First-principles data

Ca4Al3GaO10 (Cm) was studied in N12 (remark: doubtful: it includes the strain energy of another functional's geometry), where its energy of mixing from Ca2Ga2O5 and Ca2Al2O5 in the Ima2 structure equals -3.524 meV/atom. PtSnHfSe₆ (Cm, No. 8) was studied in r²SCAN+D3(BJ)-ATM, where its energy of formation equals -0.79 eV/atom.